DFT results

formula, case, theory, remark, log10 of the uptake rate on Ru(0001) over that on Si3N4 (150 °C), log10 of the uptake rate on Ru(0001) over that on Si3N4 (250 °C), log10 of the uptake rate on Ru(0001) over that on Si3N4 (350 °C)
bare Ru(0001) versus amorphous Si3N4 with 4.3 NH2 and 4.3 NH per nm², "initial uptake of tricarbonyl(2,3-dimethylbutadiene)ruthenium after the inhibitor (dimethylamino)trimethylsilane (100 Pa; a layer with a one-molecule gap in each cell wherever it stays), precursor at 10 Pa", transition-state theory on rev-vdW-DF2//r2SCAN+rVV10 (no better than guessing on published processes), "this method missed its lab check on sticking probabilities; first steps on ideal surfaces, not a film's selectivity; one patch of a glass that a learned potential made; the slab has a lower form; this approach missed its lab check on selectivity; uptake on Ru(0001) may be too high", 17.5, 15.0, 13.3